Computed values

formula	case	functional	remark	adsorption energy ΔE<sub>ads</sub> of the unreacted species (more negative = more strongly bound) [eV]	reaction energy ΔE<sub>r</sub> (product relative to isolated reactants) [eV]
amorphous SiO2 with 4.1 OH per nm²	etch step (*O)2SiF2 + MeOH(g) → (*O)SiF2(OCH3) + *OH (MeOH breaking the Si-O back bond; once the site has reacted with 1 HF), at the Si that starts bonded to F at 1.57, F at 1.58, O at 1.59 and O at 1.61 Å, whose 1.61 Å bond breaks, 1.45 nm² cell	HSE06-D3(BJ)//r2SCAN+rVV10	not checked against measurements; one patch of a glass that a learned potential made; one site of one small amorphous model; the surface is metastable, as it has a lower form	-0.83	-0.33
F-terminated Si(110) (one F per surface Si atom)	etch step (*Si)(*SiF)2SiF + HF(g) → (*Si)(*SiF)SiF2 + *SiHF (HF breaking the Si-Si chain bond), periodic slab with a lateral area of 1.25 nm²	HSE06-D3(BJ)//r2SCAN+rVV10 with a CCSD(T) cluster correction	not checked against measurements	-0.18	-0.24